Formula & Space group & System & Theory & Remark & Result \\
\hline
double perovskite barium dysprosium niobate & - & Cl at the O position, 8.33% Cl doping & PBEsol+DMFT & - & largest lasting magnetic moment of any d shell in the paramagnetic regime 0.803 μ_B; maximum instantaneous local moment of a d shell 1.501 μ_B \\
Nb$_6$WRh & Pm-3, No. 200 & - & DFT-PBEsol & - & N(E) within ~0.4 eV of E$_F$ 1.011 states/eV per atom \\
TaW$_3$S$_5$Se$_3$ & P1, No. 1 & neutral S vacancy defect (site 2 of 5), 24-atom supercell, elemental reference states & rev-vdW-DF2 & doubtful: it includes the strain energy of another functional's geometry & ΔE$_f$ 3.34 eV \\
6H-perovskite Ba$_3$CaRu$_2$O$_9$ & - & neutral native Ca interstitial, 30-atom simulation cell & GW (G₀W₀@r2SCAN) & not the ground state; doubtful: a missing or small moment may come from starting with too little spin, or none & calculated largest gap near E$_F$ 1.119 eV; calculated energy separation between the highest filled and lowest empty states 1.119 eV \\
MnSn & P6/mmm, No. 191 & - & DFT (r2SCAN) & - & N(E) within ~0.2 eV of E$_F$ 0.497 states/eV per atom; DOS spin polarization near E$_F$ -12.15 %; maximum site-projected spin moment 2.828 μ_B \\
Ca$_3$PbH$_2$ & Cmcm, No. 63 & (110) surface, 20.8 Å thick layer & BEEF-vdW & doubtful: the gap is so narrow that the bands may be crossed or inverted & calculated minimum direct band gap 0.141 eV \\
digallium pentatelluride (Ga$_2$Te$_5$) & Cmc2$_1$, No. 36 & - & rev-vdW-DF2 & doubtful & conduction-band effective mass 0.21 mₑ \\
TiMoC$_2$ & R-3m, No. 166 & vanadium at the Mo position, site fraction 1/7 & DFT-PBEsol & - & substitutional energy -0.87 eV \\
MgZrNi$_2$ & Amm2, No. 38 & (010) surface, 6.7 Å thick layer & DFT (r2SCAN) & - & N(E) within ~0.2 eV of E$_F$ 0.883 states/eV per atom \\
Zr6CuGaGe & P-6 & - & DFT (r2SCAN) & - & atomic volume 20.1 Å³ per atom \\
ScHfN & P3m1 & neutral Hf vacancy, 27-atom cell, from the pure elements & DFT-PBEsol & - & ΔE$_f$ 3.53 eV \\
Ti$_4$Ru$_5$Al & P4/mmm, No. 123 & Hf at the Ti position (14-fold site), 12.5% Hf doping & OFR2 & - & N(E) within ~0.4 eV of E$_F$ 0.299 states/eV per atom \\
indium(III) nitride (InN) & - & Cl at the N position, site fraction 1/18 & DFT (r2SCAN) & doubtful & substitutional energy 0.72 eV \\
K$_2$NaLi$_3$Ni$_2$O$_4$ & C222, No. 21 & - & LDA+U & doubtful: it includes the strain energy of another functional's geometry & energy relative to the composition-weighted average of KNa$_2$NiO$_2$ and KLi$_2$NiO$_2$ in their I4/mmm forms -122.1 meV per atom \\
Ti$_2$MoCu & Fm-3m, No. 225 & (110) surface, 8.7 Å thick layer & DFT (LDA) & - & N(E) within ~0.2 eV of E$_F$ 1.030 states/eV per atom \\
NiGeO$_3$ & R-3, No. 148 & (0001) surface, 4.5 Å thick layer & r2SCAN+rVV10 & - & net magnetization 0.40 Bohr magnetons per atom \\
HfMoNi$_6$ & P-6m2, No. 187 & Co at the Ni position (site 1 of 2), site fraction 1/18 & DFT (r2SCAN) & - & N(E) within ~0.4 eV of E$_F$ 0.719 states/eV per atom \\
Ba$_2$CaSnTe$_4$ & P2/m, No. 10 & - & PBE0-1/3 & - & calculated energy gap 3.14 eV \\
Fe$_2$Co$_3$Ni$_2$ & R3m, No. 160 & (11-20) surface, 6.2 Å thick layer & DFT-PBEsol & - & N(E) within ~0.2 eV of E$_F$ 1.138 states/eV per atom; DOS spin polarization near E$_F$ -74.56 %; maximum site-projected spin moment 2.973 μ_B \\
InGaSb$_2$ & Pmn2$_1$, No. 31 & Al at the In position (site 2 of 2), site fraction 1/8 & OFR2 & doubtful: it includes the strain energy of another functional's geometry & substitutional energy -0.03 eV \\
Mn$_3$Co$_5$Ni$_2$ & P4/mmm, No. 123 & (110) surface, 5.2 Å thick layer & MEAM (force field) & not the ground state & surface energy σ 1.93 J/m² \\
Mg$_4$Zr$_4$ZnCd & Cmmm, No. 65 & - & DFT (r2SCAN) & - & formation energy from the elements -0.07 eV per atom \\
V$_9$Te$_8$ & P1, No. 1 & - & DFT (LDA) & - & N(E) within ~0.4 eV of E$_F$ 0.723 states/eV per atom \\
Pt2GeSi & Pmc21 & neutral Pt vacancy (site 3 of 4), 32-atom cell & DFT (r2SCAN) & - & mean radial displacement of the defect's first coordination shell (positive outward) -0.102 Å; largest displacement of a host atom 0.406 Å \\